First-principles data

## H/Si(001)-(2×1), band of the twist of SiH2 bonded to two Si (one mode per cell) at the reacting site before the step H* + H* → H2(g) (with both atoms from the first of two neighbouring top atoms that aren't dimerised (SiH-H and GeH-H); each site atom also has an outer H), 2.4 nm² cell
PBEsol results
harmonic wavenumber: 577 cm-1